Computed values

According to r2SCAN+rVV10, amorphous Si67Ti20Li13 oxide (remark: a learned potential made the glass) has a density of 2.492 g/cm³, a Young's modulus of 62.1 GPa, a mean coordination of the cations of 4.11, a mean bond length of 1.721 Å and a formation energy of -2.97 eV/atom.
According to r2SCAN+rVV10, Hf₀.₅₅Ti₀.₃Y₀.₁₅O₁.₉₂₅ glass (remark: a learned potential made the glass) has a density of 7.279 g/cm³, a Young's modulus of 125 GPa, a mean coordination of the cations of 6.32, a mean bond length of 2.103 Å and a formation energy of -3.63 eV/atom.
At the r2SCAN+rVV10 level, C-Si-H-N glass (21 at.% Si, 18 at.% H and 14 at.% N, balance C, ρ = 2.562 g/cm³) (remark: a learned potential made the glass) shows a Young's modulus of 225 GPa, a mean coordination of 3.49, a mean bond length of 1.678 Å, a formation energy of -0.0267 eV/atom and a pressure of 3.7 GPa.
At the r2SCAN+rVV10 level, amorphous Sn53In20W18Al9 oxide (remark: a learned potential made the glass) shows a density of 6.504 g/cm³, a Young's modulus of 113 GPa, a mean coordination of the cations of 5.64, a mean bond length of 2.032 Å and a formation energy of -1.97 eV/atom.
At the r2SCAN+rVV10 level, amorphous B64Si31Y5 oxide (remark: a learned potential made the glass) shows a density of 2.159 g/cm³, a Young's modulus of 34.4 GPa, a mean coordination of the cations of 3.46, a mean bond length of 1.538 Å and a formation energy of -2.73 eV/atom.
According to r2SCAN with HSE06's shift, Ge₀.₂₄As₀.₃₅Se₀.₄₁ glass (remark: a learned potential made the glass) has a refractive index at 1550 nm of 3.129.
According to r2SCAN+rVV10, Zr₀.₄₁Hf₀.₃₉Nb₀.₂O₂.₁ glass (remark: a learned potential made the glass) has a density of 6.812 g/cm³, a Young's modulus of 131 GPa, a mean coordination of the cations of 6.40, a mean bond length of 2.096 Å and a formation energy of -3.50 eV/atom.
According to r2SCAN+rVV10, Sn₀.₇₁In₀.₂₉O₁.₈₆ glass (remark: a learned potential made the glass) has a density of 6.746 g/cm³, a Young's modulus of 127 GPa, a mean coordination of the cations of 5.90, a mean bond length of 2.097 Å and a formation energy of -1.76 eV/atom.